compound; space group; theory; energy above hull (E_hull) [meV/atom]; cohesive energy [eV atom⁻¹]; ρ_calc [g/cm^3]
C7H10F6O4; C2/c; r2SCAN+rVV10; 259; 4.38; 1.84